Calculated properties

r2SCAN+rVV10 predicts that Tl2SnTe2 [R-3m] has a total magnetic moment per atom of 0.00 μB/atom.

r²SCAN gives Ni3Sn4Th3 [I-43d, no. 220] a total magnetic moment per atom of 0.00 μB/atom.